A neutral tin-on-tellurium antisite (next to 2 Re and 1 Sn) in Re3SnS4Te4 (R3m, No. 160) (24-atom cell, chemical potentials of the pure elements) was studied in AM05 (remark: doubtful: it includes the strain energy of another functional's geometry), where its formation energy E_f equals 0.9 eV.